First-principles data

At the r2SCAN+rVV10 level, half-Heusler ZrCoSb [F-43m] shows a volume per atom of 18.4 Å^3/atom.
According to rVV10, C15 LuFe₂ [Fd3̄m, No. 227] has a volume per atom of 15.2 Å^3/atom.